Calculated properties

Crystal; Space group; Theory; Elongation of the equilibrium shape; Flatness of the equilibrium shape; Share of the equilibrium shape on its main form of face [%]; Mean surface energy of the equilibrium shape [J/m²]; Formation energy of a 5 nm particle [eV per atom]; Sphericity of the equilibrium shape
calcium hafnium sulfide (Ca6HfS8); Fm-3m; r2SCAN; 1; 1; 100; 0.517; -2.228; 0.81